Relaxed structures from a DFT study of these cases:
- a Si vacancy with added H near the interface of HfO2 on Si(001)
- a Si vacancy near the interface of HfO2 on Si(001)

They can include metastable forms and reference structures, such as a clean host or a free molecule. Learned potentials proposed many of the starting structures, and made any amorphous part.

A periodic cell (H5Hf39O90Si103, charge -1), relaxed in HSE06:
237
Lattice="10.8885 0 0 0 10.8885 0 -0.3885 -0.5417 31.6355" pbc="T T T"
O 1.34 9.347 0.184
O 1.187 4.132 0.31
Si 7.64 8.395 0.402
Si 0.17 10.475 0.404
Si 5.381 10.73 0.458
Si 2.407 3.067 0.559
Si 5.841 4.968 0.737
Si 10.871 5.183 0.663
Si 2.401 8.223 0.717
Si 7.453 3.18 0.777
Si 1.236 1.308 1.693
Si 9.335 9.479 1.707
Si 6.544 1.342 1.884
Si 3.984 4.098 1.937
Si 6.699 6.797 1.907
Si 3.937 9.511 1.897
Si 9.309 4.032 1.951
Si 1.144 6.742 1.983
Si 8.022 -0.021 3.129
Si 2.551 0.015 3.194
Si 10.73 2.599 3.16
Si 5.285 8.123 3.241
Si 10.63 8.148 3.213
Si 5.218 2.66 3.31
Si 2.594 5.433 3.279
Si 8.051 5.475 3.312
Si 1.201 4.008 4.539
Si 1.157 9.516 4.534
Si 6.669 9.514 4.538
Si 3.871 1.314 4.649
Si 9.357 1.302 4.556
Si 6.632 4.066 4.594
Si 3.916 6.796 4.63
Si 9.385 6.804 4.671
Si 5.29 -0.05 5.931
Si 10.692 -0.045 5.934
Si 8.01 2.686 5.922
Si 10.768 5.393 5.931
Si 2.518 8.152 5.924
Si 2.519 2.688 5.975
Si 5.271 5.417 5.97
Si 7.988 8.172 5.957
Si 1.143 1.32 7.302
Si 6.641 1.324 7.297
Si 3.902 4.048 7.325
Si 9.387 4.048 7.275
Si 1.205 6.763 7.319
Si 6.636 6.806 7.302
Si 3.904 9.481 7.274
Si 9.349 9.5 7.335
Si 2.518 -0.064 8.603
Si 8.039 5.442 8.599
Si 7.986 -0.027 8.695
Si 5.274 2.675 8.664
Si 10.705 2.692 8.679
Si 2.558 5.41 8.702
Si 5.252 8.138 8.664
Si 10.71 8.118 8.674
Si 6.691 4.094 9.933
Si 3.855 1.273 9.959
Si 9.363 6.754 10.046
Si 1.194 9.48 10.017
Si 6.59 9.505 10.048
Si 9.339 1.35 10.052
Si 1.197 4.026 10.059
Si 3.935 6.767 10.052
Si 5.188 -0.011 11.391
Si 10.739 -0.01 11.367
Si 2.578 2.623 11.39
Si 7.943 2.738 11.369
Si 5.325 5.358 11.351
Si 10.724 5.381 11.422
Si 2.564 8.13 11.389
Si 7.937 8.095 11.373
Si 6.213 1.719 12.629
Si 4.261 3.703 12.648
Si 9.261 9.566 12.615
Si 1.311 6.673 12.737
Si 1.216 1.292 12.815
Si 9.346 4.033 12.798
Si 6.619 6.709 12.794
Si 3.856 9.494 12.811
Si 7.746 0.22 13.785
Si 10.689 8.14 13.931
Si 2.844 5.166 14.066
Si 5.215 8.067 14.12
Si -0.125 2.701 14.163
Si 8.012 5.383 14.208
Si 2.572 -0.012 14.265
H 5.625 3.522 14.809
Si 6.639 9.61 15.145
Si 9.188 1.31 15.265
Si 9.487 6.772 15.382
Si 1.115 9.4 15.393
Si 4.066 1.336 15.484
Si 1.376 4.016 15.51
Si 3.944 6.653 15.588
Si 6.664 4.114 15.707
Si 8.114 8.356 16.392
Si 10.313 10.587 16.513
Si 1.994 7.572 16.571
Si 5.493 -0.012 16.747
Si 0.361 5.824 16.651
Si 7.657 2.258 16.786
Si 3.006 2.888 16.886
Si 5.171 5.227 17.146
O 9.168 9.49 17.183
O 6.628 1.075 17.34
O 6.989 7.684 17.313
O 4.088 4.006 17.593
O 10.591 0.432 17.973
H 8.371 2.793 17.971
H 2.244 7.958 17.979
O 5.031 9.874 18.008
O -0.026 5.392 18.166
O 2.434 2.365 18.354
O 5.725 5.814 18.576
Hf 5.984 8.025 19.019
Hf 9.228 10.244 19.272
Hf 1.002 1.404 19.416
O 7.726 8.99 19.415
O 1.678 10.311 19.521
O 3.906 7.912 19.588
Hf 3.682 10.011 19.695
O 10.575 2.842 19.765
O 8.587 6.165 19.849
O 8.083 0.895 19.89
Hf 10.116 4.864 19.92
O 4.319 1.074 19.976
O 5.955 3.031 20.045
Hf 3.916 3.184 20.141
O 10.118 8.767 20.277
Hf 6.824 4.984 20.45
O 2.478 4.583 20.478
O 8.503 3.788 20.618
O 5.483 9.752 20.643
O 10.491 0.392 20.75
Hf 6.24 0.925 20.773
O 6.528 7.156 20.757
O 2.063 1.982 21.051
O 4.809 5.084 21.052
Hf 3.335 6.631 21.126
Hf 8.394 7.867 21.164
Hf 9.214 2.026 21.348
O 0.329 5.276 21.52
Hf 0.847 9.59 21.454
O 1.504 7.654 21.568
O 2.926 10.09 21.625
O 7.621 9.892 21.897
O 7.325 1.953 22.182
O 4.005 2.914 22.211
Hf 1.662 3.811 22.26
O 4.408 7.681 22.329
O 9.127 6.354 22.421
O -0.226 2.824 22.547
O 6.891 4.943 22.497
O 5.248 0.508 22.648
Hf 3.204 0.895 22.703
Hf 5.705 9.112 22.736
O 10.16 8.73 22.816
O 3.024 5.453 22.924
Hf 0.148 6.766 22.979
Hf 4.996 4.539 23.2
O 1.047 -0.264 23.27
O 7.415 7.969 23.259
O 9.223 0.77 23.402
O 2.034 2.254 23.663
Hf 8.616 9.761 23.71
O 0.857 5.052 24.05
Hf 7.827 6.015 24.015
Hf 0.206 1.483 24.072
Hf 6.776 1.497 24.084
O 1.621 7.737 24.337
O 5.936 3.237 24.39
O 6.669 10.366 24.421
O 3.308 -0.243 24.47
O 5.728 5.991 24.514
O 9.928 6.655 24.835
O 4.976 8.589 24.753
Hf 2.604 6.004 24.932
O 3.653 4.258 25.074
O 8.541 4.419 25.22
Hf 1.662 9.597 25.231
O 0.243 2.861 25.533
O 5.137 1.335 25.608
O 8.852 9.611 25.703
O 0.739 0.414 25.787
O 7.978 1.517 25.77
Hf 10.511 4.805 25.758
O 7.651 7.037 25.851
Hf 4.791 10.274 25.874
Hf 5.676 7.254 26.095
Hf 4.387 3.009 26.374
O 1.409 5.659 26.536
O 3.654 6.831 26.483
Hf 9.416 7.774 26.56
O 0.344 8.728 26.716
O 3.061 9.496 26.763
Hf 7.808 3.285 26.862
O 5.944 4.172 26.903
O 6.227 9.191 27.048
Hf 8.019 -0.134 27.31
Hf 0.492 1.828 27.348
O 2.523 2.694 27.336
O 9.787 3.389 27.358
O 9.905 5.994 27.51
O 4.511 0.31 27.944
O 9.835 0.494 27.857
O 7.127 1.698 28.041
Hf 2.331 6.648 28.104
O 6.105 6.727 28.122
O 8.913 8.901 28.209
O 1.444 0.215 28.544
O 7.83 4.327 28.741
O 3.681 5.278 28.679
Hf -0.061 9.721 28.678
O 4.741 2.941 28.78
Hf 3.127 9.921 28.767
Hf 5.854 4.876 28.889
Hf 10.104 4.624 29.019
O 1.653 8.447 28.97
O 0.545 2.973 29.081
O 6.95 -0.453 29.181
Hf 2.519 3.606 29.157
O 1.213 5.353 29.181
Hf 6.37 8.478 29.175
Hf 5.648 1.154 29.277
O 4.397 8.474 29.272
O 7.482 7.377 30.511
O 10.238 10.227 30.519
O 4.481 0.008 30.685
O 2.766 2.435 30.757
O 5.382 4.842 30.812
H 7.283 2.29 30.938
O 9.791 5.099 30.919
H 2.664 7.003 31.198
O 6.103 9.038 31.624

A periodic cell (H5Hf39O90Si103, charge -1), relaxed in HSE06:
237
Lattice="10.8885 0 0 0 10.8885 0 -0.3885 -0.5417 31.6355" pbc="T T T"
O 6.61 9.642 0.06
O 1.455 9.398 0.173
O 1.282 4.177 0.315
Si 7.716 8.418 0.416
Si 0.244 10.478 0.413
Si 2.466 3.069 0.582
Si 5.551 10.818 0.572
Si 5.927 4.961 0.749
Si 0.053 5.204 0.67
Si 2.511 8.271 0.721
Si 7.568 3.194 0.814
Si 1.299 1.32 1.718
Si 9.432 9.474 1.736
Si 6.777 6.806 1.912
Si 4.045 9.556 1.916
Si 6.706 1.381 1.997
Si 4.075 4.09 1.955
Si 9.407 4.056 1.992
Si 1.242 6.774 1.972
Si 2.64 0.034 3.215
Si 8.16 -0.017 3.197
Si 10.819 2.619 3.2
Si 10.737 8.156 3.24
Si 2.683 5.455 3.283
Si 8.137 5.5 3.334
Si 5.374 8.144 3.257
Si 5.325 2.683 3.361
Si 9.478 1.314 4.617
Si 1.297 4.032 4.565
Si 6.738 4.087 4.635
Si 1.259 9.531 4.564
Si 6.767 9.519 4.569
Si 3.967 1.328 4.673
Si 4.007 6.816 4.651
Si 9.479 6.816 4.695
Si -0.072 -0.03 5.983
Si 5.386 -0.037 5.958
Si 2.626 2.712 5.994
Si 8.122 2.703 5.97
Si -0.033 5.406 5.968
Si 5.358 5.425 5.989
Si 2.618 8.176 5.966
Si 8.082 8.175 5.984
Si 1.282 1.34 7.335
Si 6.729 1.347 7.323
Si 9.506 4.05 7.345
Si 6.73 6.788 7.315
Si 4.009 9.509 7.326
Si 9.444 9.512 7.348
Si 3.993 4.067 7.361
Si 1.298 6.776 7.351
Si 8.104 5.424 8.645
Si 2.653 -0.001 8.679
Si 8.08 -0.013 8.693
Si 0 2.71 8.735
Si 5.36 2.693 8.702
Si 2.647 5.42 8.746
Si -0.091 8.136 8.691
Si 5.341 8.104 8.667
Si 9.477 1.356 10.017
Si 6.731 4.099 10.011
Si 9.449 6.746 10.042
Si 1.294 9.511 10.016
Si 6.686 9.469 9.997
Si 3.979 1.348 10.086
Si 4.013 6.771 10.097
Si 1.38 4.03 10.189
Si 8.12 2.75 11.316
Si 8.035 8.105 11.344
Si 5.282 -0.117 11.35
Si -0.032 0.016 11.365
Si -0.092 5.392 11.436
Si 2.618 8.152 11.4
Si 5.39 5.402 11.452
Si 2.822 2.714 11.655
Si 6.728 1.302 12.471
Si 9.459 9.467 12.573
Si 1.311 6.744 12.748
Si 1.274 1.351 12.841
Si 9.381 4.082 12.806
Si 6.693 6.796 12.789
Si 3.893 9.51 12.829
Si 4.327 4.093 13.131
H 5.893 2.034 13.461
Si 8.054 -0.022 13.775
Si 10.703 8.082 13.962
Si 5.22 8.083 14.139
Si -0.114 2.748 14.166
Si 7.91 5.337 14.188
Si 2.702 5.427 14.161
Si 2.555 -0.004 14.264
Si 6.055 3.996 15.111
Si 6.635 9.636 15.125
Si 9.152 1.4 15.248
Si 9.401 6.742 15.386
Si 1.033 9.466 15.395
Si 3.954 1.385 15.516
Si 1.311 4.105 15.533
Si 3.848 6.822 15.691
Si 7.302 2.373 16.385
Si 8.068 8.371 16.377
Si 10.225 -0.221 16.518
Si 5.426 0.016 16.695
Si 0.29 5.886 16.691
Si 1.877 7.695 16.665
Si 2.882 2.915 16.894
Si 5.039 5.192 17.022
O 6.539 1.157 17.221
O 9.115 9.52 17.167
O 6.955 7.672 17.291
H 7.815 3.318 17.426
O 3.969 4.018 17.604
O 10.523 0.445 17.998
O 4.99 9.897 17.962
H 2.038 8.101 18.079
O -0.066 5.429 18.203
O 2.329 2.384 18.363
O 5.751 5.702 18.419
Hf 5.923 8.014 18.955
Hf 9.157 10.233 19.267
Hf 0.93 1.392 19.423
O 7.651 8.984 19.39
O 3.855 7.886 19.537
O 1.609 10.299 19.521
Hf 3.62 9.996 19.668
O 8.008 0.89 19.849
O 10.507 2.835 19.756
O 8.53 6.155 19.832
O 4.232 1.062 19.941
Hf 10.056 4.857 19.922
O 5.874 2.997 20.02
Hf 3.831 3.179 20.104
O 10.036 8.752 20.283
Hf 6.748 4.96 20.358
O 2.393 4.573 20.469
O 8.423 3.772 20.564
O 5.415 9.746 20.61
Hf 6.165 0.933 20.735
O 6.447 7.119 20.668
O 10.415 0.378 20.751
O 4.736 5.069 20.969
O 1.993 1.969 21.05
Hf 3.275 6.617 21.091
Hf 8.303 7.834 21.129
Hf 9.144 2.022 21.314
Hf 0.785 9.574 21.438
O 0.261 5.264 21.525
O 1.444 7.641 21.548
O 2.875 10.076 21.606
O 7.548 9.88 21.88
O 7.266 1.945 22.141
O 3.938 2.911 22.183
Hf 1.599 3.802 22.254
O 4.358 7.668 22.283
O 6.82 4.97 22.427
O 9.065 6.356 22.406
O 10.587 2.81 22.532
O 5.19 0.51 22.616
Hf 3.144 0.895 22.676
Hf 5.626 9.116 22.708
O 10.116 8.729 22.834
O 2.981 5.438 22.902
Hf 0.088 6.756 22.971
Hf 4.956 4.522 23.156
O 7.33 7.951 23.22
O 0.991 -0.277 23.251
O 9.138 0.755 23.403
O 1.965 2.239 23.648
Hf 8.548 9.736 23.684
Hf 6.739 1.494 24.047
O 0.805 5.034 24.033
Hf 7.749 5.998 23.983
Hf 0.136 1.468 24.052
O 5.943 3.245 24.314
O 1.577 7.707 24.319
O 3.256 -0.248 24.44
O 6.578 10.36 24.413
O 5.653 5.976 24.489
O 4.908 8.564 24.725
O 9.867 6.637 24.819
Hf 2.561 5.964 24.908
O 3.604 4.214 25.067
O 8.477 4.408 25.189
Hf 1.596 9.581 25.176
O 0.17 2.84 25.514
O 5.08 1.358 25.585
Hf 10.44 4.785 25.737
O 8.769 9.592 25.681
O 0.683 0.4 25.765
O 7.919 1.508 25.754
O 7.579 7.013 25.834
Hf 4.767 10.275 25.817
Hf 5.605 7.242 26.084
Hf 4.301 2.984 26.41
O 1.346 5.605 26.503
O 3.592 6.781 26.483
Hf 9.351 7.758 26.535
O 0.274 8.721 26.673
O 3.025 9.438 26.685
Hf 7.733 3.285 26.837
O 5.871 4.173 26.88
O 6.152 9.18 27.024
Hf 7.96 -0.123 27.279
Hf 0.421 1.812 27.33
O 2.433 2.678 27.346
O 9.718 3.372 27.338
O 9.851 5.979 27.494
O 4.429 0.312 27.927
O 9.779 0.467 27.851
O 7.089 1.715 28.028
Hf 2.224 6.573 28.072
O 5.997 6.744 28.139
O 8.854 8.876 28.195
O 1.385 0.178 28.51
Hf 3.04 9.863 28.626
O 4.671 2.939 28.741
O 7.769 4.345 28.717
O 3.595 5.256 28.715
Hf -0.134 9.693 28.665
Hf 5.777 4.872 28.876
O 1.599 8.385 28.904
Hf 10.008 4.596 29.014
O 6.92 -0.443 29.124
O 0.454 2.929 29.087
Hf 2.427 3.57 29.179
O 1.122 5.303 29.165
Hf 6.359 8.495 29.18
Hf 5.59 1.149 29.259
O 4.412 8.647 29.394
O 7.496 7.407 30.511
O 10.256 10.185 30.531
O 2.757 2.393 30.75
O 5.419 4.803 30.815
O 4.727 0.23 30.876
O 9.803 5.065 30.935
H 7.413 2.277 30.993
H 2.764 7.046 31.199

A periodic cell (H5Hf39O90Si103, charge -2, net moment 1 μB), relaxed in HSE06:
237
Lattice="10.8885 0 0 0 10.8885 0 -0.3885 -0.5417 31.6355" pbc="T T T"
O 6.552 9.614 0.027
O 1.384 9.366 0.171
O 1.215 4.148 0.307
Si 7.671 8.403 0.411
Si 0.195 10.473 0.405
Si 5.471 10.78 0.523
Si 2.418 3.062 0.568
Si 5.87 4.96 0.741
Si 0.002 5.19 0.664
Si 2.446 8.244 0.713
Si 7.494 3.181 0.797
Si 1.252 1.309 1.703
Si 9.373 9.473 1.72
Si 4.01 4.09 1.936
Si 6.723 6.799 1.905
Si 3.982 9.533 1.897
Si 6.619 1.359 1.955
Si 9.343 4.039 1.968
Si 1.18 6.754 1.97
Si 2.582 0.018 3.198
Si 8.082 -0.028 3.168
Si 10.757 2.603 3.177
Si 5.313 8.13 3.245
Si 10.668 8.145 3.22
Si 5.247 2.67 3.327
Si 2.621 5.438 3.275
Si 8.075 5.482 3.318
Si 1.23 4.015 4.548
Si 1.19 9.519 4.538
Si 9.402 1.302 4.586
Si 6.656 4.074 4.601
Si 3.943 6.801 4.633
Si 6.702 9.509 4.553
Si 3.9 1.318 4.655
Si 9.413 6.807 4.676
Si 5.319 -0.046 5.937
Si 8.027 2.685 5.926
Si 10.787 5.393 5.942
Si 2.545 8.158 5.932
Si 10.739 -0.046 5.954
Si 2.553 2.694 5.979
Si 5.294 5.418 5.975
Si 8.018 8.165 5.971
Si 1.192 1.324 7.312
Si 6.665 1.326 7.31
Si 9.395 4.044 7.278
Si 3.929 4.053 7.337
Si 1.229 6.767 7.325
Si 6.659 6.792 7.308
Si 3.932 9.492 7.282
Si 9.379 9.501 7.34
Si 2.571 -0.039 8.633
Si 8.04 5.418 8.621
Si 8.014 -0.032 8.697
Si 5.297 2.678 8.681
Si 10.726 2.688 8.657
Si 2.577 5.412 8.709
Si 5.272 8.128 8.651
Si 10.736 8.12 8.683
Si 3.901 1.298 10.016
Si 9.38 1.35 10.039
Si 1.198 4.019 10.041
Si 6.696 4.074 9.984
Si 9.376 6.743 10.036
Si 1.231 9.492 10.015
Si 6.604 9.489 10.024
Si 3.96 6.771 10.054
Si 7.948 8.082 11.349
Si -0.114 -0.011 11.366
Si 5.274 -0.01 11.397
Si 2.578 2.671 11.402
Si 7.988 2.697 11.374
Si 5.305 5.353 11.38
Si 10.741 5.38 11.409
Si 2.591 8.146 11.389
Si 9.311 9.516 12.586
Si 6.386 1.603 12.689
Si 4.103 3.852 12.729
Si 1.287 6.717 12.723
Si 1.232 1.319 12.818
Si 9.368 4.027 12.786
Si 6.623 6.714 12.784
Si 3.906 9.513 12.795
Si 7.873 0.13 13.736
Si 10.668 8.109 13.899
Si 2.752 5.3 14.045
Si 5.232 8.08 14.124
Si 2.564 -0.037 14.24
Si -0.114 2.716 14.18
Si 8.002 5.365 14.177
H 5.554 3.538 14.822
Si 6.655 9.634 15.13
Si 9.203 1.3 15.254
Si 1.088 9.389 15.337
Si 9.462 6.764 15.36
Si 1.372 4.073 15.504
Si 3.931 6.697 15.597
Si 6.641 4.118 15.673
Si 3.326 0.759 16.338
Si 8.109 8.359 16.384
Si 10.329 10.592 16.502
Si 0.344 5.859 16.649
Si 1.979 7.615 16.575
Si 7.635 2.269 16.732
Si 5.478 -0.044 16.77
Si 2.952 2.977 16.96
Si 5.197 5.262 17.124
O 9.179 9.485 17.175
O 6.546 1.134 17.269
O 7.027 7.641 17.322
O 4.129 4.038 17.574
H 8.348 2.78 17.931
O 10.583 0.427 17.974
H 2.182 8.05 17.978
O 5.194 9.798 18.046
O -0.048 5.426 18.164
O 2.366 2.676 18.496
O 5.736 5.822 18.577
Hf 5.999 8.016 19.005
Hf 9.231 10.234 19.263
Hf 1.022 1.403 19.36
O 7.74 8.969 19.42
O 3.898 7.92 19.577
Hf 3.669 10.029 19.613
O 1.642 10.301 19.551
O 10.564 2.825 19.743
O 8.054 0.877 19.855
O 4.283 1.1 19.91
Hf 10.102 4.856 19.899
O 8.575 6.165 19.86
O 5.925 3.043 20.039
Hf 3.874 3.225 20.123
O 10.119 8.761 20.282
Hf 6.809 4.995 20.437
O 2.456 4.64 20.511
O 8.48 3.779 20.571
O 5.454 9.789 20.633
O 10.478 0.396 20.733
Hf 6.205 0.961 20.729
O 6.516 7.174 20.781
O 2.037 1.989 21.044
O 4.794 5.1 21.043
Hf 3.317 6.647 21.112
Hf 8.387 7.869 21.167
Hf 9.208 2.023 21.299
Hf 0.848 9.595 21.431
O 0.286 5.269 21.519
O 1.487 7.652 21.574
O 2.93 10.109 21.588
O 7.61 9.871 21.895
O 7.324 1.953 22.141
O 3.97 2.931 22.2
Hf 1.637 3.815 22.257
O 4.386 7.691 22.328
O 9.102 6.353 22.434
O -0.256 2.817 22.534
O 6.874 4.954 22.483
O 5.236 0.548 22.622
Hf 3.19 0.91 22.669
Hf 5.684 9.117 22.694
O 10.133 8.724 22.827
O 3.012 5.456 22.934
Hf 0.124 6.763 22.974
Hf 4.982 4.537 23.185
O 1.025 -0.277 23.261
O 7.385 7.969 23.281
O 9.185 0.764 23.415
O 2.005 2.248 23.652
Hf 8.589 9.748 23.706
Hf 6.773 1.504 24.038
O 0.832 5.044 24.043
Hf 7.792 6.018 24.01
Hf 0.179 1.477 24.052
O 5.967 3.247 24.343
O 1.601 7.72 24.339
O 3.29 -0.242 24.441
O 6.616 10.375 24.412
O 5.689 5.988 24.512
O 4.949 8.579 24.741
O 9.902 6.649 24.839
Hf 2.588 5.982 24.923
O 3.634 4.231 25.084
O 8.512 4.415 25.208
Hf 1.635 9.596 25.185
O 0.202 2.85 25.519
O 5.105 1.362 25.587
Hf 10.474 4.795 25.747
O 8.8 9.598 25.704
O 0.715 0.409 25.773
O 7.943 1.509 25.765
Hf 4.794 10.285 25.821
O 7.613 7.013 25.872
Hf 5.637 7.256 26.091
Hf 4.333 2.988 26.408
O 1.378 5.619 26.524
O 3.62 6.808 26.493
Hf 9.383 7.766 26.553
O 0.306 8.733 26.692
O 3.051 9.469 26.706
Hf 7.761 3.284 26.837
O 5.9 4.17 26.894
O 6.192 9.197 27.039
Hf 7.982 -0.123 27.295
Hf 0.448 1.819 27.332
O 2.465 2.682 27.345
O 9.744 3.376 27.344
O 9.884 5.986 27.507
O 4.47 0.322 27.928
O 9.804 0.478 27.852
O 7.109 1.715 28.04
Hf 2.263 6.599 28.087
O 6.033 6.744 28.14
O 8.882 8.885 28.211
O 1.412 0.196 28.524
O 7.796 4.343 28.723
O 3.627 5.265 28.703
Hf -0.102 9.707 28.666
Hf 3.079 9.891 28.659
O 4.694 2.942 28.759
Hf 5.81 4.878 28.878
O 1.627 8.412 28.925
Hf 10.041 4.605 29.014
O 0.486 2.947 29.082
O 6.938 -0.439 29.155
Hf 2.459 3.585 29.17
O 1.157 5.322 29.181
Hf 6.368 8.496 29.181
Hf 5.614 1.156 29.271
O 4.412 8.592 29.353
O 7.486 7.392 30.513
O 10.239 10.207 30.521
O 4.628 0.153 30.802
O 2.743 2.408 30.751
O 5.397 4.816 30.809
O 9.78 5.078 30.925
H 7.321 2.273 30.965
H 2.699 7.02 31.191

A periodic cell (H5Hf39O90Si103, charge -3), relaxed in HSE06:
237
Lattice="10.8885 0 0 0 10.8885 0 -0.3885 -0.5417 31.6355" pbc="T T T"
O 6.554 9.632 0.03
O 1.392 9.384 0.161
O 1.215 4.166 0.296
Si 7.67 8.417 0.411
Si 0.197 10.485 0.401
Si 5.485 10.803 0.541
Si 2.414 3.077 0.57
Si 5.87 4.975 0.74
Si 0.001 5.207 0.661
Si 2.452 8.265 0.717
Si 7.497 3.198 0.801
Si 1.25 1.324 1.706
Si 9.377 9.486 1.72
Si 4.008 4.107 1.936
Si 6.722 6.813 1.907
Si 3.986 9.554 1.906
Si 6.632 1.377 1.97
Si 9.346 4.059 1.973
Si 1.182 6.772 1.969
Si 2.582 0.037 3.207
Si 8.092 -0.015 3.18
Si 10.76 2.62 3.185
Si 10.672 8.161 3.226
Si 5.248 2.69 3.329
Si 2.622 5.456 3.281
Si 8.075 5.499 3.326
Si 5.315 8.146 3.253
Si 9.409 1.319 4.6
Si 1.232 4.033 4.559
Si 6.652 4.091 4.61
Si 3.944 6.819 4.646
Si 1.192 9.535 4.551
Si 6.707 9.523 4.563
Si 3.905 1.339 4.661
Si 9.416 6.823 4.684
Si 5.324 -0.027 5.944
Si 8.024 2.7 5.934
Si 10.747 -0.028 5.972
Si 2.563 2.715 5.992
Si 5.293 5.432 5.992
Si 10.786 5.41 5.957
Si 2.549 8.178 5.951
Si 8.021 8.177 5.985
Si 1.209 1.342 7.326
Si 6.67 1.339 7.326
Si 9.387 4.056 7.286
Si 1.237 6.777 7.341
Si 6.663 6.803 7.324
Si 3.944 9.518 7.297
Si 3.931 4.07 7.365
Si 9.384 9.513 7.355
Si 8.03 5.419 8.646
Si 2.595 -0.007 8.66
Si 8.017 -0.022 8.717
Si 5.305 2.689 8.704
Si 10.741 2.714 8.656
Si 2.575 5.43 8.742
Si 5.272 8.139 8.662
Si 10.74 8.131 8.697
Si 9.412 1.362 10.032
Si 6.663 4.099 10.028
Si 9.373 6.751 10.048
Si 1.247 9.508 10.016
Si 6.61 9.486 10.047
Si 3.893 1.358 10.067
Si 1.189 4.032 10.071
Si 3.977 6.784 10.081
Si -0.078 0.008 11.37
Si 5.231 -0.043 11.404
Si 8.066 2.756 11.352
Si 5.245 5.339 11.447
Si 10.73 5.403 11.438
Si 7.945 8.061 11.381
Si 2.59 8.155 11.402
Si 2.615 2.774 11.465
Si 6.692 1.345 12.58
Si 9.422 9.435 12.564
Si 1.307 6.718 12.749
Si 1.274 1.342 12.811
Si 9.362 4.067 12.846
Si 6.632 6.67 12.818
Si 3.887 9.503 12.844
Si 4.164 3.827 12.905
H 6.04 2.101 13.687
Si 8.061 -0.033 13.781
Si -0.158 8.095 13.944
Si 2.75 5.321 14.037
Si 5.233 8.048 14.136
Si -0.089 2.717 14.173
Si 2.618 0.04 14.282
Si 7.905 5.275 14.289
Si 6.666 9.596 15.134
Si 9.218 1.338 15.271
Si 9.457 6.729 15.349
Si 6.318 3.879 15.449
Si 1.128 9.429 15.37
Si 4.11 1.426 15.496
Si 1.381 4.085 15.511
Si 3.932 6.67 15.629
Si 8.131 8.337 16.367
Si 10.322 10.605 16.492
Si 0.347 5.868 16.646
Si 1.986 7.618 16.59
Si 5.511 0.01 16.724
Si 7.573 2.311 16.692
Si 2.998 2.932 16.884
Si 5.211 5.154 17.094
O 9.177 9.494 17.172
O 7.038 7.657 17.329
O 6.667 1.046 17.351
O 4.062 4.011 17.716
H 8.333 2.816 17.874
O 10.586 0.429 17.979
H 2.147 8.034 18.006
O 5.045 9.862 17.993
O -0.028 5.448 18.18
O 2.386 2.39 18.351
O 5.763 5.781 18.55
Hf 5.972 8.009 18.954
Hf 9.192 10.248 19.23
Hf 0.969 1.4 19.38
O 7.687 9.005 19.412
O 1.66 10.314 19.514
O 3.89 7.911 19.571
Hf 3.67 10.009 19.65
O 10.556 2.855 19.754
O 8.568 6.191 19.846
O 8.056 0.898 19.877
Hf 10.092 4.88 19.883
O 4.265 1.091 19.953
O 5.91 3.032 20.03
Hf 3.864 3.21 20.025
O 10.087 8.779 20.252
Hf 6.784 5.007 20.379
O 2.434 4.596 20.454
O 8.46 3.8 20.552
O 5.44 9.789 20.643
O 10.461 0.398 20.738
Hf 6.202 0.973 20.726
O 6.494 7.177 20.734
O 2.022 1.988 21.03
O 4.771 5.104 21.003
Hf 3.305 6.635 21.086
Hf 8.364 7.871 21.135
Hf 9.186 2.051 21.286
Hf 0.818 9.595 21.415
O 0.291 5.273 21.506
O 1.465 7.656 21.55
O 2.895 10.108 21.606
O 7.582 9.888 21.899
O 7.311 1.977 22.138
O 3.956 2.943 22.163
Hf 1.637 3.803 22.22
O 4.368 7.685 22.305
O 9.087 6.352 22.416
O -0.265 2.818 22.53
O 6.848 4.973 22.451
O 5.236 0.559 22.622
Hf 3.198 0.934 22.635
Hf 5.666 9.114 22.689
O 10.106 8.719 22.793
O 2.993 5.448 22.903
Hf 0.109 6.759 22.954
Hf 4.969 4.53 23.144
O 0.973 -0.304 23.269
O 7.362 7.966 23.259
O 9.158 0.773 23.425
O 1.998 2.237 23.633
Hf 8.576 9.749 23.687
Hf 0.167 1.475 24.038
Hf 6.767 1.507 24.029
O 0.818 5.045 24.03
Hf 7.768 6.014 23.984
O 5.953 3.249 24.317
O 1.588 7.717 24.32
O 3.277 -0.235 24.419
O 6.598 10.377 24.414
O 5.664 5.985 24.495
O 4.93 8.577 24.726
O 9.886 6.651 24.822
Hf 2.573 5.975 24.898
O 3.612 4.223 25.067
O 8.494 4.416 25.193
Hf 1.62 9.601 25.155
O 0.187 2.85 25.506
O 5.094 1.369 25.584
Hf 10.458 4.796 25.728
O 8.781 9.599 25.688
O 0.714 0.416 25.767
O 7.926 1.513 25.765
Hf 4.781 10.289 25.8
O 7.594 7.012 25.852
Hf 5.619 7.253 26.075
Hf 4.314 2.992 26.398
O 1.362 5.615 26.504
O 3.602 6.801 26.476
Hf 9.367 7.768 26.532
O 0.288 8.736 26.67
O 3.04 9.465 26.683
Hf 7.745 3.289 26.83
O 5.882 4.174 26.883
O 6.171 9.197 27.027
Hf 7.965 -0.119 27.28
Hf 0.432 1.821 27.319
O 2.448 2.685 27.339
O 9.729 3.379 27.332
O 9.869 5.989 27.493
O 9.789 0.477 27.839
O 4.45 0.326 27.923
O 7.101 1.723 28.039
Hf 2.242 6.594 28.065
O 6.009 6.749 28.132
O 8.868 8.885 28.197
O 1.397 0.195 28.512
Hf 3.058 9.887 28.626
O 7.781 4.353 28.712
O 3.609 5.266 28.695
Hf -0.12 9.706 28.654
O 4.68 2.947 28.752
Hf 5.791 4.881 28.871
O 1.609 8.405 28.901
Hf 10.024 4.608 29.004
O 6.925 -0.437 29.136
O 0.468 2.946 29.073
Hf 2.439 3.585 29.167
O 1.14 5.321 29.166
Hf 6.352 8.501 29.175
Hf 5.6 1.159 29.264
O 4.4 8.618 29.358
O 7.473 7.406 30.508
O 10.236 10.207 30.512
O 2.731 2.413 30.746
O 4.656 0.191 30.825
O 5.396 4.826 30.804
O 9.777 5.085 30.915
H 7.326 2.288 30.97
H 2.709 7.042 31.195
